- RuCu2 (space group I4/mmm, no. 139), (0 0 1) slab, 17.5 Å film: DFT (PBE) mean distance to the nearest neighbour 2.563 Å, distance between the film's outermost nuclei 15.45 Å, shortest distance between two atoms 2.563 Å
- Zn2SSe (space group P3m1): PBEsol+D3(BJ) calculated smallest direct gap 1.219 eV